| crystal | case | method | remark | result |
|---|---|---|---|---|
| gaseous B(AsH3) | name: (arsine)boron | r²SCAN-D4//ωB97X-D3(BJ) | not checked against measurements | vertical IE 7.15 eV; adiabatic ionization energy 7.06 eV; electron affinity (vertical) 0.62 eV; AEA (anion consists of loosely bound fragments) 1.08 eV; anion vertical detachment energy (anion consists of loosely bound fragments) 1.32 eV |
| gaseous BCl2(NH3) | name: amminedichloroboron | ωB97M-V//ωB97X-D3(BJ) | not checked against measurements | vertical IE 6.67 eV; adiabatic ionization energy 5.44 eV; AEA (anion consists of loosely bound fragments) 0.59 eV; anion vertical detachment energy (anion consists of loosely bound fragments) 2.46 eV |
| gaseous [AlBr3]2 | name: aluminium tribromide dimer | PBE0-D3(BJ)//ωB97X-D3(BJ) | - | vertical IE 10.00 eV; adiabatic ionization energy 9.44 eV |
| gaseous W(O)Me2 | name: dimethyloxotungsten | ωB97M-V//ωB97X-D3(BJ) | not checked against measurements; a ground state's spin is unsure | vertical IE 8.40 eV; adiabatic ionization energy 7.40 eV; electron affinity (vertical) 1.04 eV; EA (adiabatic) 1.10 eV |
| gaseous SF3 | name: sulfur trifluoride | r²SCAN-D4//ωB97X-D3(BJ) | not checked against measurements | vertical IE 11.08 eV; electron affinity (vertical) 1.80 eV; VDE of the anion 3.04 eV |
| gaseous SiMe3(vinyl) | name: vinyltrimethylsilane | CCSD(T)//ωB97X-D3(BJ) | not checked against measurements | vertical IE 9.94 eV; adiabatic ionization energy 9.31 eV |
| gaseous SnMe(OMe)2 | name: dimethoxo(methyl)tin | PBE0-D3(BJ)//ωB97X-D3(BJ) | not checked against measurements | vertical IE 7.85 eV; adiabatic ionization energy 7.01 eV; electron affinity (vertical) 1.64 eV; EA (adiabatic) 2.32 eV; VDE of the anion 2.77 eV |
| gaseous TaF5(NCMe) | name: (acetonitrile)pentafluorotantalum | r²SCAN-D4//ωB97X-D3(BJ) | not checked against measurements | vertical IE 12.21 eV; adiabatic ionization energy (rearranged cation) 11.57 eV; EA (adiabatic) 1.32 eV; VDE of the anion 3.02 eV |
| gaseous GeCl2(OiPr) | name: dichloro(isopropoxo)germanium | r²SCAN-D4//ωB97X-D3(BJ) | not checked against measurements | vertical IE 8.80 eV; electron affinity (vertical) 2.27 eV; EA (adiabatic) 3.37 eV; VDE of the anion 4.14 eV |
| gaseous NiMe2 | name: dimethylnickel | CCSD(T)//ωB97X-D3(BJ) | not checked against measurements; a ground state's spin is unsure | vertical IE 8.67 eV; electron affinity (vertical) 1.41 eV; EA (adiabatic) 1.77 eV |
| gaseous Hf(NMe2)3 | name: tris(dimethylamido)hafnium | r²SCAN-D4//ωB97X-D3(BJ) | not checked against measurements | vertical IE 5.45 eV; adiabatic ionization energy 5.25 eV |
| gaseous InMe2(NC4H8) | name: dimethyl(pyrrolidino)indium | PBE0-D3(BJ)//ωB97X-D3(BJ) | not checked against measurements | vertical IE 7.24 eV; adiabatic ionization energy 6.56 eV; EA (adiabatic) 0.36 eV; VDE of the anion 1.09 eV |